Cr3Ge in Pm-3n, -1% uniaxial strain along [110] | PET-OMAD-S (machine-learned potential) | strain energy per atom: 1.181 meV/atom | uniaxial stress (tension positive): -3.267 GPa
Mo₃WS₄Se₄ in P3m1, trigonal, (0001) plane strained biaxially by +2% | MACE-MPA-0+D3(BJ) (machine-learned potential) | strain energy per atom: 12.76 meV/atom | mean in-plane stress (negative in compression): 5.096 GPa
Ti₂ZrN₃ in Immm, orthorhombic, (001) in-plane biaxial strain of +1%, no out-of-plane cell relaxation | PET-OMAD-S (machine-learned potential) | strain energy per atom: 3.888 meV/atom | mean in-plane stress (negative in compression): 5.938 GPa
4H-silicon carbide in P6₃mc, hexagonal, (0001) plane strained biaxially by -1.5% | LDA | strain energy per atom: 10.02 meV/atom | mean in-plane stress (negative in compression): -9.895 GPa